{"compound": "B2 VRu", "space_group": "Pm-3m", "system": "Mo substituting for Ru, 1 in 16", "method": "optB88-vdW", "N(E) within ~0.4 eV of E_F [states/eV per atom]": 1.423}
{"compound": "hexagonal intermetallic HfZr6In", "space_group": "P-6m2, no. 187", "system": "Ta_Zr defect (site 1 of 2), Ta doping level: 5.56%", "method": "DFT-PBEsol", "N(E) within ~0.4 eV of E_F [states/eV per atom]": 1.004}
{"compound": "tetragonal intermetallic Rh4CuAl5", "space_group": "P4/mmm, no. 123", "system": "(1 0 1) facet, d_slab = 11.6 Å", "method": "SevenNet-0 (machine-learned potential)", "surface energy per unit area [J/m^2]": 2.22}
{"compound": "monoclinic SrGeN2", "space_group": "P2_1/c, no. 14", "system": "(0 0 1) facet, d_slab = 5.2 Å", "method": "HSE12s+SOC", "EA [eV]": 1.56}
{"compound": "tetragonal La2GeMoO8", "space_group": "I-4, no. 82", "system": "neutral Va_Mo defect, 48-atom cell, μ_i = μ_i(pure element)", "method": "AM05", "remark": "doubtful: it includes the strain energy of another functional's geometry", "energy of formation [eV]": 17.13}
{"compound": "cubic intermetallic PdAl2", "space_group": "Fm-3m, no. 225", "system": "Pb_Pd defect, 1 of 16 replaced", "method": "DFT-PBEsol", "substitution energy E_sub [eV]": 2.65}
{"compound": "Y3NiZn2Al3", "space_group": "P-62m", "system": "(10-10) surface, 18.0 Å film", "method": "vdW-DF3-opt2", "N(E) within ~0.2 eV of E_F [states/eV per atom]": 0.764}
{"compound": "tetragonal Ag2GaBS4", "space_group": "I-4, no. 82", "system": "(1 0 0) facet, d_slab = 8.2 Å", "method": "HISS", "remark": "doubtful: it includes the strain energy of another functional's geometry", "surface energy per unit area [J/m^2]": 0.68}
{"compound": "tetragonal YGaAl6N8 (yttrium gallium aluminum nitride)", "space_group": "P-42m, no. 111", "system": "neutral Va_Al defect (site 2 of 3), 32-atom supercell", "method": "hybrid DFT (HSE06)", "calculated maximum bandgap in the neighbourhood of the Fermi energy [eV]": 1.456, "calculated HOMO-LUMO energy gap ΔE_HL [eV]": 0.000, "net spin magnetic moment per cell [Bohr magnetons]": 3, "maximum spin magnetic moment on a single atom [Bohr magnetons]": 0.532}
{"compound": "orthorhombic YCo2AlC (yttrium cobalt aluminum carbide)", "space_group": "Cmcm, no. 63", "system": "Rh_Co defect, 1 of 12 replaced", "method": "DFT (r2SCAN)", "unit cell dimension a [angstrom]": 3.813, "cell length b [angstrom]": 10.60, "unit-cell parameter c [angstrom]": 6.811, "mean distance between the dopant and the closest atom [angstrom]": 1.880, "ΔV/V (per-atom volumes) [%]": 1.252}
{"compound": "hexagonal ZrFe3B2 (zirconium iron boride)", "space_group": "P6/mmm, no. 191", "system": "N_B defect, 1 of 12 replaced", "method": "DFT-PBEsol", "N(E) within ~0.4 eV of E_F [states/eV per atom]": 0.853, "spin polarisation in the vicinity of the Fermi level [%]": -31.86, "net spin magnetic moment per cell [Bohr magnetons]": 12.5, "maximum spin magnetic moment on a single atom [Bohr magnetons]": 0.838}
{"compound": "cubic intermetallic RhCoZnAl", "space_group": "F-43m, no. 216", "system": "neutral Zn_Co defect, 32-atom supercell", "method": "DFT (r2SCAN)", "average outward breathing displacement of the defect's nearest neighbours [angstrom]": 0.081, "maximum change in position of a host atom [angstrom]": 0.101}
{"compound": "Ga3AlP3Sb", "space_group": "Amm2", "method": "SG4", "calculated HOMO-LUMO energy gap ΔE_HL [eV]": 0.049}
{"compound": "monoclinic intermetallic Ti5Ru8Al3", "space_group": "P2/m, no. 10", "system": "neutral Va_Ti defect (next to 8 Ru), 32-atom supercell", "method": "r2SCAN+SOC", "N(E) within ~0.4 eV of E_F [states/eV per atom]": 0.634}
{"compound": "monoclinic ordered In0.5Ga0.5P0.25As0.75", "space_group": "Pm, no. 6", "system": "Sn_As defect (site 6 of 6), 1 of 12 replaced", "method": "DFT-PBEsol", "calculated HOMO-LUMO energy gap ΔE_HL [eV]": 0.000}
{"compound": "orthorhombic SrLa3Ti4O12 (strontium lanthanum titanium oxide)", "space_group": "Pmm2, no. 25", "system": "neutral Sr_La defect (site 3 of 3), 40-atom cell, μ_i = μ_i(pure element)", "method": "DFT (r2SCAN)", "energy of formation [eV]": -0.07}